We ran r²SCAN on an O atom (bonded to 3 Ga; 2.35 Å from the defect) at an O vacancy with one H 2.6 Å away (charge -1; as H on metal; the missing O was bonded to 4 Ga; the metals nearest to the vacant site are Ga at 1.5 Å, Ga at 1.8 Å, Ga at 2.3 Å, Ga at 2.3 Å and Ga at 3.3 Å) in amorphous Ga2O3 (remark: such values missed their lab check; a learned potential made the glass; metals trap two of the electrons) and found that its quadrupole coupling C_Q of ¹⁷O is -4.54 MHz and its field-gradient asymmetry η is 0.76.
When a surface Si atom (bonded to 4 Ni and Si, and to N of the adsorbate; level with the adsorbate-free surface's top heavy atom) beside intact adsorbed SiH3(NMe2) on clean (010)-oriented NiSi surface (Pnma convention, b shorter than a and c) (areal coverage of 0.89 per square nanometer) is calculated with r2SCAN on r2SCAN+rVV10 geometries (remark: the thin slab distorts; the surface is metastable, as it has a lower form), the Bader charge of Si (ground state) is 0.78 e and the Bader charge of Si (with the core hole, counting its charge) is 0.03 e.
When a Ge dangling bond (backed by three Ge) (charge -1; 1.3 Å into the Ge from the interface; nearest its centre are Ge at 0.0 Å, Ge at 2.5 Å and Ge at 2.5 Å) in a stack of GeO2 on (001) germanium is calculated with PBEsol on HSE06 geometries (remark: atoms' shifts narrowly missed their lab check; one small model of the interface), the initial-state Ge 2p binding-energy shift caused by the defect (one atom 4.1 Å from the defect's centre) is -0.20 eV.
When Al on Ga's site next to Mn on Ga's site in wurtzite GaN in P63mc (charge +1, spin 3/2, about C1 symmetry, nucleus: Al with 4 N at 1.88 to 1.90 Å, part of the defect, 3.21 Å from the atom with the most spin) is calculated with DD-PBE0 on HSE06 geometries (remark: the sign means little, as η is near 1), the quadrupole coupling eQVzz/h of ²⁷Al is -1.63 MHz.
When the product complex of the gas-phase protolysis InCl3 + HBr → InBrCl2 + HCl (singlet) is calculated with r2SCAN-D4//ωB97X-D3(BJ) (remark: not checked against measurements), the enthalpy at 298 K relative to the separated reactants is -50.0 kJ/mol.
When the complex of off-centre F_Mo with one N interstitial in molybdenum (Mo) in Im-3m (pair at 2.66 Å in a cell of 108 lattice sites, no bridging host atoms, 4 Mo in the first shell of F, 5 in that of N) is calculated with r²SCAN, the shortest N-Mo distance is 1.92 Å.
We ran r2SCAN+rVV10 on Ti(NMe2)4 adsorbed on W(110), with half a layer of O in threefold hollows (2×1) (molecularly adsorbed at 0.88 per nm²) (remark: at best metastable, as a reacted form is lower in r2SCAN+rVV10) and found that its net Bader charge on the adsorbate is 0.24 e and its work function change on adsorption is -1.72 eV.
We ran DD-PBE0 on HSE06 geometries on the complex formed by Zn on the Ga site and Si on the As site in zinc-blende gallium monoarsenide in F-43m (charge -1, spin 1/2, about C3v symmetry, nucleus: As with 4 Ga at 2.45 to 2.46 Å, 8.05 Å from the atom with the most spin, mean of 3 alike) (remark: the isotropic part lacks core polarization) and found that its isotropic ⁷⁵As hyperfine coupling a is 7.44 MHz and its axial ⁷⁵As hyperfine coupling b (A∥ = a + 2b) is 5.17 MHz.
When an added Cl atom (bonded to 3 Mo at 2.50 to 2.81 Å; 1.2 Å into the monolayer MoS2 from the interface) at Cl on S's site with added H (charge 0; spin moment 2 μB; 0.5 Å into the monolayer MoS2 from the interface) in a stack of 1L MoS2 covered by amorphous HfO2 is calculated with HSE06 ΔSCF on HSE06+D3(BJ) geometries (remark: atoms' shifts narrowly missed their lab check; one small model of the interface; the mean of any spin-split line), the core-level Cl 2p3/2 binding energy (from the valence band maximum of monolayer MoS2, calibrated to one measured line) is 196.90 eV.
We ran HSE on a V_O–Cl pair near the amorphous SiO2/β-Ga2O3(-201) heterointerface (interface 1, 1.0 Å deep in β-Ga2O3) (remark: one site in one model; shallow levels aren't counted) and found that its stable charge across the gap of β-Ga2O3 is 1 e.
We ran ωB97M-V//ωB97X-D3(BJ) on gaseous SbCl3(PMe3) (name: trichloro(trimethylphosphine)antimony) and found that its change in the cation's energy on relaxing from the neutral's geometry (the cation is in loosely held pieces) is -1.07 eV.
We ran r2SCAN+rVV10 on a CuLaP2S6 monolayer isostructural with monolayer CuInP2S6 (coherent reversal path at constant lattice, transition-state structure) (remark: not checked against measurements) and found that its shortest La-S distance (La with 6 neighbors) is 2.87 Å, its longest La-S distance (La with 6 neighbors) is 2.96 Å, its shortest Cu-S distance (Cu with 6 neighbors) is 2.34 Å and its longest Cu-S distance (Cu with 6 neighbors) is 3.11 Å.
We ran rev-vdW-DF2//r2SCAN+rVV10 on the reaction Y* + 3 F* + 3 SiBr4(g) → Y vacancy + YBr3(g) + 3 SiFBr3(g) at a top Y atom (originally bonded to 8 F) on YF3(010) slab (simulation cell with a 1.66 nm² cross-section parallel to the surface) (remark: r2SCAN+rVV10 missed its lab check on which materials etch) and found that its overall reaction energy per atom removed is 4.37 eV.
When an O atom (neighbours Ga at 1.88 Å (which has 4 O), In at 2.06 Å (4 O), In at 2.23 Å (6 O); 1.68 Å from the defect) at an O vacancy (charge +2; the missing O was bonded to 1 In, 1 Ga and 1 Zn; nearest metals Ga at 1.9 Å, Zn at 2.0 Å, In at 2.6 Å, Ga at 3.3 Å and Ga at 3.3 Å) in a-InGaZnO (In:Ga:Zn = 2:1:2) (1 eV line broadening, absolute energy scale set by the measured peak of ZnO) is calculated with r2SCAN with half a core hole (remark: such values missed their lab check; a learned potential made the glass; includes a lasting rearrangement of the glass), the onset of the O K-edge absorption (where the cross-section reaches 0.25 Mb) is 531.39 eV, the centroid of the O K-edge absorption (over 528 to 548 eV) is 538.56 eV, the peak energy of the O K-edge absorption (1st of 2 peaks) is 533.4 eV and the peak energy of the O K-edge absorption (2nd of 2 peaks) is 539.4 eV.
We ran r2SCAN with semicore states on an O atom (bonded to 2 In and 1 Zn at 1.93 to 2.11 Å) in amorphous indium zinc oxide with an atomic In:Zn ratio of 5:1 (undefected host, quenched structure no. 3) (remark: such values missed their lab check; a learned potential made the glass) and found that its quadrupole coupling C_Q of ¹⁷O is 3.64 MHz.
We ran r2SCAN+rVV10 on the band of the O-H stretch of weakly hydrogen-bonded OH bonded to Si (the higher in wavenumber of 2 such; one mode per cell) at the reacting site after the step O-H* + BCl3 → O-BCl2* + HCl on α-cristobalite SiO2(101) with 4.9 single silanols per nm² (1.6 nm² cell) (remark: such values missed their lab check in r2SCAN+rVV10; the product may have lower forms) and found that its harmonic wavenumber is 3754 cm-1 and its harmonic wavenumber with D in place of H is 2735 cm-1.